a-Ta2O5 (4.7 OH/nm²), reaction O-[C4H12NSi]* + MoCl5 → O-MoCl4* + [C4H12NSi]Cl at a full inhibitor layer of bis(dimethylamino)dimethylsilane (bound by SiMe2(NMe2)2 + H* → SiC4H12N* + C2H7N; 3.1 per nm²), less one molecule per cell,, 1.27 nm² of surface per supercell by HSE06-D3(BJ)//r²SCAN+rVV10 (remark: not checked against measurements; an unconfirmed saddle; one patch of a glass that a learned potential made; other bonds change too; the adsorbed precursor is ionized, so this holds only at about one per cell; the slab has a lower form) -> reaction barrier from the adsorbed state 1.45 eV
In-doped 3C-SiC (F-43m) with 6.25% of the C sites substituted (3.0×10²¹ cm⁻³), neutral dopants in a periodic supercell, undoped r2SCAN lattice parameters, without SOC by LAK on r²SCAN geometries (remark: not checked against measurements; the valence band edge is ill-defined) -> calculated mean energy of the lowest impurity band in the gap (above the valence band edge) 1.23 eV, calculated bottom of the lowest impurity band in the gap (above the valence band edge) 1.02 eV, calculated top of the lowest impurity band in the gap (above the valence band edge) 1.71 eV, filling of the lowest impurity band in the gap 100 %, share on In of the lowest impurity band in the gap 31 %, share on In's neighbors of the lowest impurity band in the gap 27 %
hydroxylated monoclinic HfO2(-111) with 2.3×10¹⁴ terminal and 2.3×10¹⁴ bridging OH/cm², etch step *Hf + *OH + HBr(g) → *Hf-Br + H2O(g) (HBr turning OH into H2O), periodic surface cell, 1.31 nm² in area by ωB97M-V//r²SCAN+rVV10 (remark: not checked against measurements) -> E_ads before reaction (negative = bound) -0.55 eV, reaction energy ΔE = E(separated products) − E(separated reactants) -0.53 eV, energy of the adsorbed product state with respect to the separated reactants -1.72 eV, product desorption energy 1.19 eV
bare non-crystalline InGaZnO4, C atom (bonded to 3 H and Pt; one of 3 alike) of intact adsorbed Pt(MeCp)Me3, coverage 0.86 × 10¹⁴ cm⁻² by r²SCAN+rVV10 (remark: one small patch, and a learned potential made the glass) -> carbon–hydrogen bond length 1.09 Å, carbon–platinum bond length 2.05 Å, vertical distance above the highest heavy atom of the adsorbate-free surface 3.7 Å
the reaction SiHI2* → SiHI* + I* on Si-terminated C54-TiSi2(111) by r²SCAN+rVV10//rev-vdW-DF2 (remark: the same calculation in rev-vdW-DF2 missed its lab check) -> forward activation barrier from the adsorbed reactant 0.06 eV
the aqueous conversion of [CeF(H2O)7]²⁺ (distorted dodecahedral, doublet) to [CeF(H2O)8]²⁺ (tricapped trigonal prismatic, doublet), balanced by liquid water by LC-ωPBE-D3(BJ)/SMD//B3LYP-D4 with no outer waters (remark: not checked against measurements) -> standard-state Gibbs free energy change (25 °C) 11.1 kJ/mol
amorphous In-Ga-Zn oxide (In:Ga:Zn = 1:3:6), metal atom (of those within 4 Å) whose 1s level changes most at interstitial H (charge +1) by HSE06 on r²SCAN geometries (remark: such values missed their lab check; a learned potential made the glass; some sites aren't minima in HSE06; some sites include a lasting rearrangement of the glass) -> site-averaged magnitude of the ⁶⁷Zn NMR quadrupolar coupling C_Q (10 such Zn sites) 32.0 MHz, 10-site minimum of the magnitude of C_Q = eQV_zz/h for Zn-67 where the atom in question is Zn 2.8 MHz, ⁶⁷Zn C_Q magnitude (max of 10 Zn sites) 55.6 MHz, standard deviation (1σ) of the magnitude of the ⁶⁷Zn quadrupolar coupling constant C_Q over 10 Zn sites 18.4 MHz, size of the quadrupole coupling C_Q of ⁶⁷Zn (mean over the 3 sites where it's bonded to 3 O) 55.0 MHz, size of the quadrupole coupling C_Q of ⁶⁷Zn (mean over the 5 sites where it's bonded to 4 O) 26.8 MHz
the aqueous equilibrium [Fe(H2O)6]³⁺ + CHN4⁻ ⇌ [Fe(CH2N4)(OH)(H2O)4]²⁺ + H2O, ligand, in any protonation state: tetrazolate by ωB97M-V/SMD//B3LYP-D4 with no outer waters (remark: this method missed its lab check; the method's mean absolute error on like measurements is 8.1 log units) -> binding constant expressed as log10 K at 25 °C 13.3, ΔG°_rxn(25 °C) -76.2 kJ/mol
dimerized Si(100) (2×1) with a single F chemisorbed on every dimer atom, one impact of a neutral 15 eV Ar atom, incident along the normal, aimed at a point 0.1 Å from the highest atom, which is F, on a line that passes 0.11 Å from F 1.5 Å above the top and 0.60 Å from Si at the top, slab at 0 K, depths below the host's highest atom, negative above it by r²SCAN molecular dynamics (remark: the total energy wasn't well conserved; one trajectory, not a mean) -> E_kin of the projectile at 111.6 fs 0.13 eV, E_kin of the projectile at 153.6 fs 0.10 eV, E_kin of the projectile at 237.6 fs 0.00 eV, E_kin of the projectile at 279.6 fs 0.14 eV, E_kin of the projectile at 321.6 fs 0.49 eV, E_kin of the projectile at 399.6 fs 0.50 eV
Ru [P63/mmc], interstitial O, most stable site, O next to 4 Ru, O taken from H2O with release of H2 by RPBE on rescaled r²SCAN geometries (remark: the same calculation in r2SCAN missed its lab check on heats of solution) -> E_sol (no ZPE) 3.93 eV, solution energy E_sol with r²SCAN ZPE 3.76 eV
cubic diamond (C), As_C–C_i pair, charge 0, Cs symmetry, local vibrational mode: the 3rd highest of 4 found about its light atoms by RPBE at r²SCAN's lattice (remark: the defect's name may not fit its relaxed structure; the defect has a further local mode, which wasn't calculated) -> ν_harm 1457 cm^-1
amorphous TiO2 with 4.1 OH per nm², reaction C4H12NOSi* + H2 → C4H13NOSi + H* at a full inhibitor layer of bis(dimethylamino)dimethylsilane (bound by SiMe2(NMe2)2 + H* → SiC4H12N* + C2H7N; 2.0 per nm²), 1.46 nm² cell by rev-vdW-DF2//r²SCAN+rVV10 (remark: r2SCAN+rVV10 missed its lab check on layers' densities and losses; one patch of a glass that a learned potential made) -> reaction barrier from the adsorbed state 1.73 eV, ΔE‡ relative to the separated reactants 1.68 eV, reaction energy from the separated reactants to the adsorbed products 1.56 eV, net reaction energy with reactants and products at infinite separation 2.41 eV, desorption energy of the gaseous by-product 0.85 eV